tetragonal CuMn4Ti5 (space group P4/mmm); MACE-MPA-0 (machine-learned potential); K_0 146 GPa
tetragonal TaZr4C5 (space group I4/m); DFT (PBEsol); K_0 258 GPa
Ti2MnIr2NiAl2 (space group P-4m2); DFT (r2SCAN); K_0 220 GPa
rhombohedral Cu2Pt3 (space group R-3m); DFT (PBEsol); K_0 242 GPa
Ta5Ni (space group C2/m); EAM (force field); K_0 160 GPa
tetragonal PdRu3Sc4 (space group I4/mmm); PET-MAD-S 1.6 (machine-learned potential); K_0 123 GPa
tetragonal Cu5AuP (space group P4/mmm); PET-OMat-S (machine-learned potential); K_0 126 GPa
ScRhSnAl4 (space group P4/mmm), on the lattice of ScRhGaAl4; DFT (r2SCAN); K_0 136 GPa
rhombohedral Ni2Pt3Mn2 (space group R3m); MACE-MPA-0 (machine-learned potential); K_0 178 GPa
Pd7Sn3 (space group C2/m); DFT (PBEsol); K_0 163 GPa
cubic AlNiTa6 (space group Pm-3); HSEsol; K_0 209 GPa
SrAuP (space group P63/mmc); DFT (r2SCAN); K_0 71 GPa
orthorhombic SnBa3O4 (space group Pmm2); SevenNet-0 (machine-learned potential) (remark: doubtful: it relaxed to a cell whose proportions differ from the given one's by over 8%); K_0 58 GPa
monoclinic ordered Cd0.5Hg0.25Mg0.25Te (space group Cm); PET-OMat-S (machine-learned potential); K_0 34 GPa
hexagonal GaZnNi4N2 (space group P-6m2); DFT (r2SCAN); K_0 170 GPa
monoclinic AlRbP (space group C2/m), on the lattice of RbInP; DFT (PBEsol); K_0 14 GPa
trigonal ordered Cd0.5Mg0.5Se0.75Te0.25 (space group P3m1); PET-MAD-S 1.6 (machine-learned potential); K_0 45 GPa
tetragonal Al4Ni2CoIr (space group I4mm); PET-OMat-S (machine-learned potential); K_0 175 GPa
tetragonal AgAlBa2O4 (space group P4/mmm); DFT (r2SCAN); K_0 102 GPa
tetragonal SnCuSb2 (space group I-42d); PET-OMAD-S (machine-learned potential); K_0 52 GPa
tetragonal AuFe4Ti5 (space group P4/mmm); DFT (r2SCAN); K_0 189 GPa
orthorhombic Ni2PdPtCr4 (space group Cmmm), at 10 GPa; DFT (PBEsol); K_0 300 GPa
cubic Ti3SiO (space group Pm-3m); DFT (PBEsol); K_0 181 GPa
Zr3CuAs (space group Cmcm); DFT (r2SCAN) (remark: doubtful: it relaxed to a cell whose proportions differ from the given one's by over 8%); K_0 111 GPa
trigonal Al2NbMo3N2 (space group P3m1); PET-MAD-S 1.6 (machine-learned potential); K_0 187 GPa
Co7Au (space group Fm-3m), on the lattice of Co7Cu; EAM (force field); K_0 223 GPa
Rh3Ni5 (space group Cmmm); MACE-MPA-0 (machine-learned potential); K_0 215 GPa
triclinic Hg2CdZn3S6 (space group P1); MACE-MPA-0 (machine-learned potential); K_0 59 GPa
tetragonal ordered Hf0.25Zr0.25Ti0.5PdCuIn (space group I-42m); PET-OMat-S (machine-learned potential); K_0 127 GPa
CdPb4S3Se2 (space group I4/mmm); PET-OMAD-S (machine-learned potential); K_0 47 GPa
CsNa2OCl (space group P4/mbm); MACE-MPA-0 (machine-learned potential); K_0 29 GPa
orthorhombic PdZnLa4N4 (space group Cmmm); SevenNet-0 (machine-learned potential); K_0 100 GPa